Calculations on TiNb2Ru3As3 (space group Imm2, No. 44) with r²SCAN yield an atomic volume of 17.2 Å^3/atom.
With PBE, we obtain for KSb(BF4)F3 (space group P63) an atomic volume of 19.2 Å^3/atom.
Calculations on Tl3CdSbO5 (space group P-1, No. 2) with r²SCAN+rVV10 yield an atomic volume of 18.5 Å^3/atom.
With r²SCAN, we obtain for Y4Co4Ga (space group C2/m, No. 12) an atomic volume of 19.6 Å^3/atom.